Simulation summary

Crystal & Space group & Theory & Volume per atom [Å^3/atom] \\
\hline
KAgSnF$_6$ & P312 & SevenNet-0+D3(BJ) (machine-learned potential) & 18 \\